Calculated properties

RaI$_4$ (space group P$\bar{1}$, #2), substitutional Br impurity at the I site (site 2 of 4), 1-in-24 replacement
functional: r²SCAN+D3(BJ)-ATM
remark: doubtful: it includes the strain energy of another functional's geometry
substitution energy E$_{sub}$: -0.4 eV

Al$_2$CoFe (space group Fm$\bar{3}$m, #225), (110) slab, 8.0-Å-thick slab
functional: PBEsol
work function φ: 4.8 eV

Al$_2$Ti (space group Pmmn, #59), (010) slab, 9.4-Å-thick slab
functional: r2SCAN
work function φ: 4.0 eV

Ba2AuSb (space group P4/mmm)
functional: AM05
remark: doubtful: it includes the strain energy of another functional's geometry
heat of formation: -0.8 eV/atom

BiSc$_5$Sb$_3$Te (space group Cmcm, #63)
functional: PBEsol
mean atomic volume: 25 Å3/atom

Al$_{12}$Ga$_3$Zn (space group P4/mmm, #123), neutral Al vacancy (site 4 of 5), pure-element reservoirs, 32-atom supercell
functional: LDA
remark: doubtful: it includes the strain energy of another functional's geometry
ΔE$_f$: 0.3 eV

NiCs$_2$Cl$_5$ (space group I4mm, #107)
functional: PBEsol+DMFT
calculated energy gap: 0.5 eV

Mg$_4$SrBa (space group F$\bar{4}$3m, #216), neutral Ba interstitial, 24-atom supercell
functional: r2SCAN
largest atomic shift in the host crystal: 1.486 angstrom

In3GaP3Sb (space group Amm2), neutral P-on-Ga antisite, 32-atom cell
functional: PBEsol
calculated E$_{gap}$ (HOMO-LUMO): 0.000 eV

AgLuTe$_2$ (space group P$\bar{3}$m1, #164)
functional: HSE06
calculated widest band gap in the vicinity of the Fermi level: 1.333 eV
calculated E$_{gap}$ (HOMO-LUMO): 1.333 eV

Pt$_2$Mg (space group I4$_1$/amd, #141), substitutional Al impurity at the Mg site, 1-in-8 replacement
functional: HSE06
substitution energy E$_{sub}$: -0.7 eV

Ag2HgGeS2Te2 (space group Fmm2), (110) surface, 12.0 Å film
functional: r2SCAN
surface energy per unit area: 0.2 J/m²

TiZrN (space group Pmmn, #59), substitutional Hf impurity at the Zr site, 12.5% Hf-doped
functional: r²SCAN+SOC
DOS within ~0.4 eV of E$_F$: 0.656 states/eV per atom

potassium niobate (KNbO$_3$) (space group R$\bar{3}$, #148), (10$\bar{1}$1) slab, 9.1-Å-thick slab
functional: HSE06
calculated direct band gap: 5.523 eV

Nb$_7$BaO$_9$ (space group P4/mmm, #123), substitutional Cd impurity at the Nb site (site 3 of 3), 14.3% Cd-doped
functional: HSE12s
DOS within ~0.4 eV of E$_F$: 0.190 states/eV per atom

Pt2AuCu (space group P63/mmc), Zn substituting for Cu, 12.5% Zn
functional: HISS
DOS within ~0.4 eV of E$_F$: 0.314 states/eV per atom